Simulation summary

When bis(acetylacetonato)dicarbonylruthenium adsorbed on a full inhibitor layer of bis(dimethylamino)dimethylsilane (bound by SiMe2(NMe2)2 + H* → SiC4H12N* + C2H7N; 2.1 per nm²) on a-SiO2 with a surface OH coverage of 4.1 per nm² (surface cell area 1.45 nm²) is calculated with transition-state theory on ωB97M-V//r²SCAN+rVV10 (remark: not checked against measurements; one patch of a glass that a learned potential made; the slab has a lower form; with estimated vibrations), the Arrhenius activation energy of molecular desorption at 250 °C is 0.76 eV, the 150 °C rate constant for desorption as the intact molecule, as log10(k/s⁻¹) is 9.7, the 250 °C rate constant for desorption as the intact molecule, as log10(k/s⁻¹) is 11.4 and the 350 °C rate constant for desorption as the intact molecule, as log10(k/s⁻¹) is 12.6.
We ran transition-state theory on HSE06-D3(BJ)//r²SCAN+rVV10 on (cyclopentadienyl)tris(dimethylamido)hafnium adsorbed on a full inhibitor layer of butanoic acid (bound by nPrCOOH + OH* → C4H7O2* + H2O; 5.0 per nm²), less one molecule per cell, on a-HfO2 with a surface OH coverage of 6.7 per nm² (surface cell area 1.19 nm²) (remark: not checked against measurements; one patch of a glass that a learned potential made; with estimated vibrations) and found that its Arrhenius activation energy of molecular desorption at 250 °C is 0.86 eV, its 150 °C rate constant for desorption as the intact molecule, as log10(k/s⁻¹) is 8.8, its 250 °C rate constant for desorption as the intact molecule, as log10(k/s⁻¹) is 10.8 and its 350 °C rate constant for desorption as the intact molecule, as log10(k/s⁻¹) is 12.1.
We ran transition-state theory on ωB97M-V//r²SCAN+rVV10 on WCl5 adsorbed on a-Al2O3 with a surface OH coverage of 7.2 per nm² (surface cell area 1.11 nm²) (remark: not checked against measurements; includes a surface proton's move; one patch of a glass that a learned potential made; the adsorbed molecule has a nearly broken bond; the slab has a lower form) and found that its Arrhenius activation energy of molecular desorption at 250 °C is 2.24 eV, its 150 °C rate constant for desorption as the intact molecule, as log10(k/s⁻¹) is -7.7, its 250 °C rate constant for desorption as the intact molecule, as log10(k/s⁻¹) is -2.6, its 350 °C rate constant for desorption as the intact molecule, as log10(k/s⁻¹) is 0.8 and its 450 °C rate constant for desorption as the intact molecule, as log10(k/s⁻¹) is 3.3.
When Mo(CO)6 adsorbed on a full inhibitor layer of trimethoxy(propyl)silane (bound by Si(nPr)(OMe)3 → SiC5H13O2* + CH2O* + ½ H2; 2.0 per nm²), less one molecule per cell, on clean (110) facet of Mo (surface cell area 1.54 nm²) is calculated with transition-state theory on rev-vdW-DF2//r²SCAN+rVV10 (remark: not checked against measurements; the adsorbed molecule has taken so much charge that it has all but reacted; the inhibitors move aside, over an unknown barrier; with estimated vibrations), the Arrhenius activation energy of molecular desorption at 250 °C is 5.07 eV, the 150 °C rate constant for desorption as the intact molecule, as log10(k/s⁻¹) is -39.8, the 250 °C rate constant for desorption as the intact molecule, as log10(k/s⁻¹) is -28.3 and the 350 °C rate constant for desorption as the intact molecule, as log10(k/s⁻¹) is -20.5.
We ran transition-state theory on ωB97M-V//r²SCAN+rVV10 on TiCl4 adsorbed on a full inhibitor layer of acetic acid (bound by AcOH + NH2* → C2H3O2* + NH3; 4.3 per nm²), less one molecule per cell, on amorphous Si3N4, surface groups: 4.3 NH2/nm² + 4.3 NH/nm² (surface cell area 1.16 nm²) (remark: not checked against measurements; one patch of a glass that a learned potential made; the slab has a lower form; with estimated vibrations) and found that its Arrhenius activation energy of molecular desorption at 250 °C is 1.55 eV, its 150 °C rate constant for desorption as the intact molecule, as log10(k/s⁻¹) is -1.1, its 250 °C rate constant for desorption as the intact molecule, as log10(k/s⁻¹) is 2.4 and its 350 °C rate constant for desorption as the intact molecule, as log10(k/s⁻¹) is 4.8.
We ran transition-state theory on rev-vdW-DF2//r²SCAN+rVV10 on RuO4 adsorbed on a full inhibitor layer of methanethiol (bound by MeSH → CH3S* + ½ H2; 6.3 per nm²), less one molecule per cell, on clean (0001) facet of Ru (surface cell area 1.57 nm²) (remark: not checked against measurements; the inhibitors move aside, over an unknown barrier; with estimated vibrations) and found that its Arrhenius activation energy of molecular desorption at 250 °C is 3.02 eV, its 150 °C rate constant for desorption as the intact molecule, as log10(k/s⁻¹) is -18.3, its 250 °C rate constant for desorption as the intact molecule, as log10(k/s⁻¹) is -11.4 and its 350 °C rate constant for desorption as the intact molecule, as log10(k/s⁻¹) is -6.7.
We ran transition-state theory on optB88-vdW//r²SCAN+rVV10 on Mo(C6H6)2 adsorbed on bare W(110) (1.13 nm² cell) (remark: not checked against measurements; a structure isn't fully relaxed; crowded by its periodic images; the adsorbed molecule has a nearly broken bond) and found that its Arrhenius activation energy of molecular desorption at 250 °C is 4.25 eV, its 150 °C rate constant for desorption as the intact molecule, as log10(k/s⁻¹) is -31.5, its 250 °C rate constant for desorption as the intact molecule, as log10(k/s⁻¹) is -21.8, its 350 °C rate constant for desorption as the intact molecule, as log10(k/s⁻¹) is -15.2 and its 450 °C rate constant for desorption as the intact molecule, as log10(k/s⁻¹) is -10.5.
We ran transition-state theory on optB88-vdW//r²SCAN+rVV10 on tetraisopropoxohafnium adsorbed on bare TiN(100) (1.78 nm² cell) (remark: not checked against measurements) and found that its Arrhenius activation energy of molecular desorption at 250 °C is 3.80 eV, its 150 °C rate constant for desorption as the intact molecule, as log10(k/s⁻¹) is -21.7, its 250 °C rate constant for desorption as the intact molecule, as log10(k/s⁻¹) is -13.1, its 350 °C rate constant for desorption as the intact molecule, as log10(k/s⁻¹) is -7.2 and its 450 °C rate constant for desorption as the intact molecule, as log10(k/s⁻¹) is -3.0.
We ran transition-state theory on HSE06-D3(BJ)//r²SCAN+rVV10 on (1-ethyl-1,4-cyclohexadiene)(ethylbenzene)ruthenium adsorbed on Cu2O(100) with 5.6 bridging OH/nm² (model of native copper oxide) (surface cell area 1.43 nm²) (remark: not checked against measurements; crowded by its periodic images) and found that its Arrhenius activation energy of molecular desorption at 250 °C is 1.24 eV, its 150 °C rate constant for desorption as the intact molecule, as log10(k/s⁻¹) is 3.8, its 250 °C rate constant for desorption as the intact molecule, as log10(k/s⁻¹) is 6.7, its 350 °C rate constant for desorption as the intact molecule, as log10(k/s⁻¹) is 8.6 and its 450 °C rate constant for desorption as the intact molecule, as log10(k/s⁻¹) is 10.0.
When bis(ethylbenzene)molybdenum adsorbed on a-TiO2 with a surface OH coverage of 4.1 per nm² (surface cell area 1.46 nm²) is calculated with transition-state theory on rev-vdW-DF2//r²SCAN+rVV10 (remark: not checked against measurements; an electron probably moves on adsorption; one patch of a glass that a learned potential made; the adsorbed molecule is an ion), the Arrhenius activation energy of molecular desorption at 250 °C is 1.28 eV, the 150 °C rate constant for desorption as the intact molecule, as log10(k/s⁻¹) is 3.2, the 250 °C rate constant for desorption as the intact molecule, as log10(k/s⁻¹) is 6.1, the 350 °C rate constant for desorption as the intact molecule, as log10(k/s⁻¹) is 8.1 and the 450 °C rate constant for desorption as the intact molecule, as log10(k/s⁻¹) is 9.5.
When tetraisopropoxohafnium adsorbed on a full inhibitor layer of aniline (bound by aniline → C6H6N* + ½ H2; 5.4 per nm²), less one molecule per cell, on bare Cu(111) (1.48 nm² cell) is calculated with transition-state theory on optB88-vdW//r²SCAN+rVV10 (remark: not checked against measurements; with estimated vibrations), the Arrhenius activation energy of molecular desorption at 250 °C is 1.09 eV, the 150 °C rate constant for desorption as the intact molecule, as log10(k/s⁻¹) is 6.9, the 250 °C rate constant for desorption as the intact molecule, as log10(k/s⁻¹) is 9.4 and the 350 °C rate constant for desorption as the intact molecule, as log10(k/s⁻¹) is 11.1.